{"formula": "hydroxylated wurtzite ZnO(0001) surface with 5.6 OH per nm² in bridge sites", "case": "surface Zn atom (bonded to 4 O, and to O of the adsorbate; 1.1 Å below the adsorbate-free surface's top heavy atom) beside intact adsorbed MoO2Cl2, adsorption density 0.92 nm⁻²", "xc": "r2SCAN on r2SCAN+rVV10 geometries", "remark": "the slab has an unscreened polarization field; partly dissociated, with a bond stretched by over 18%; a bond of the surface opens", "atoms-in-molecules (AIM) charge on Zn in the ground state [e]": 1.34, "Bader charge of Zn with the core hole (hole charge included) [e]": 1.93}
{"formula": "clean surface of InGaZnO4 in the amorphous phase", "case": "surface Zn atom (bonded to 3 O, and to N of the adsorbate; 1.5 Å below the adsorbate-free surface's top heavy atom) beside intact adsorbed Zr(NMe2)4, adsorption density 0.86 nm⁻²", "xc": "r2SCAN on r2SCAN+rVV10 geometries", "remark": "one small patch, and a learned potential made the glass; partly dissociated, with a bond stretched by over 18%", "atoms-in-molecules (AIM) charge on Zn in the ground state [e]": 1.23, "Bader charge of Zn with the core hole (hole charge included) [e]": 1.80}